Calculated properties

With r2SCAN meta-GGA, we obtain for Li2AuCu3 (P4/mmm) (on the lattice of Pd2AuCu3) (remark: without LO-TO splitting) a highest zone-center phonon frequency of 388 cm-1.
Calculations on P2Se3 (P-3m1) (on the lattice of As2Se3) with r2SCAN+D3(BJ) (remark: without LO-TO splitting) yield a highest zone-center phonon frequency of 336 cm-1.
With PET-OMAD-S (machine-learned potential), we obtain for C15 TaCr₂ (-1% [111] uniaxial strain) (remark: without LO-TO splitting) a highest zone-center phonon frequency of 374 cm-1.
With DFT (PBEsol), we obtain for rhombohedral ordered SrS₀.₅Se₀.₅ (No. 160) (remark: without LO-TO splitting) a highest zone-center phonon frequency of 222 cm-1.